Computed values

SOGGA predicts that a substitutional selenium impurity at the bismuth site (Se(Bi)) in SrZnBiF (strontium zinc bismuth fluoride) (P4/nmm) (1 in 8) (remark: doubtful) has a substitutional energy of -0.92 eV. DFT (LDA) predicts that a substitutional bromine impurity at the tellurium site (Br(Te)) (site 3 of 3) in Zr5Te6 (zirconium telluride) (P-3m1) (1 in 18) (remark: doubtful: it includes the strain energy of another functional's geometry) has a substitutional energy of -0.06 eV.